Simulation summary

When RuFeCo4 (space group Pmmm) (on the lattice of RuFeIr4) is calculated with PBEsol, the total magnetic moment per atom is 1.65 Bohr magnetons per atom.